{"compound": "the reaction SiClF* → SiCl* + F* on Si-terminated C54-TiSi2(111) precovered with 17.6 Si per nm²", "system": "1.36 nm² cell", "method": "rev-vdW-DF2", "remark": "this method missed its lab check on clean surfaces' barriers; the surface itself rearranges; the layer rearranges into a lower form than its reference; an adsorbed state may be short-lived; the layer has a lower arrangement that the search missed; the search may have missed a lower arrangement of the layer", "reverse Ea relative to isolated adsorbed products [eV]": 0.84}
{"compound": "bond-breaking step HCOOH* → COOH* + H* on oxygen-precovered molybdenum (110), 6.2 O nm⁻²", "system": "lateral cell area: 1.12 nm²", "method": "RPBE//rev-vdW-DF2", "remark": "the barrier may be too high, as the path starts above the reactants' lowest state; the layer rearranges into a higher form than its reference, and a lower one may exist", "reverse Ea relative to isolated adsorbed products [eV]": 0.86, "ΔΔE_TS (covered − clean, each vs. gas phase) [eV]": 0.55}